First-principles data

compound  system  functional  remark  charge state stable throughout the band gap of Si₀.₇₅Ge₀.₂₅ [e]
B on Si's site near the interface of SiO2 on Si0.75Ge0.25(001) strained to Si  1.1 Å into the amorphous SiO2 from interface 1, at a site bonded to 4 O  HISS  one site in one model; shallow levels aren't counted  -1
O vacancy with added S near the interface of HfO2/SiO2 on Si0.75Ge0.25(001) strained to Si  0.1 Å into the amorphous SiO2 from interface 1, the upper (001) face of Si0.75Ge0.25 against SiO2  TASK  one site in one model; shallow levels aren't counted  0.00